First-principles data

λ-manganese dioxide, point defect F<sub>i</sub><sup>0</sup>, 24 atoms per supercell by PBEsol+DMFT (remark: not the ground state) → maximum PM-phase persistent d-shell moment 2.953 Bohr magnetons, maximum short-time (τ = 0) d-shell moment 3.152 Bohr magnetons
CaPtCuGa<sub>2</sub> in I-4m2, point defect Ga<sub>Cu</sub><sup>0</sup>, 25 atoms per supercell by r2SCAN meta-GGA → mean outward relaxation of the nearest neighbours around the defect 0.096 angstrom, maximum change in position of a host atom 0.097 angstrom
disilicon dinitride oxide in Cmc2<sub>1</sub> by TM → median optical transition energy 10.80 eV
Sr2TeSeV4O16 in C2/m by HSE06 hybrid DFT → theoretical band-gap energy 2.43 eV
La<sub>2</sub>Fe<sub>2</sub>O<sub>3</sub>S<sub>2</sub>(100) in I4/mmm, 5.9 Å thick layer by DFT (PBEsol) → magnetic moment per atom 0.76 μ_B/atom
MoPt<sub>7</sub>N<sub>16</sub> in P1, pair in the close arrangement by PBEsol+DMFT → maximum PM-phase persistent d-shell moment 1.058 Bohr magnetons, maximum short-time (τ = 0) d-shell moment 1.880 Bohr magnetons
Co4PtNi in Pmm2, (110) surface, 6.2 Å film by r2SCAN meta-GGA → E<sub>surf</sub> 2.05 J/m2
YLuAu<sub>6</sub> in Pmm2 by r²SCAN+rVV10 → cell volume per atom 19.1 Å³ per atom
Ga2S2Te in I41md, Be substituting for Ga, 1 in 16 by DFT-LDA (remark: doubtful: it includes the strain energy of another functional's geometry) → substitution energy 0.67 eV
MgNiO<sub>3</sub>(100) in Pnma, 7.7 Å thick layer by r²SCAN+rVV10 → E<sub>surf</sub> 2.00 J/m2
Sr2In2O5, (100) film, about 14 Å thick (on the ordered crystal's own axes), with Ba for the outermost Sr by HISS → valence band maximum below the vacuum level 4.46 eV
Nb<sub>4</sub>SiC<sub>2</sub>P in P-6m2, point defect Sn<sub>Si</sub>, 1/4 substitution by DFT (PBEsol) → DOS within ~0.4 eV of E<sub>F</sub> 0.401 states/eV per atom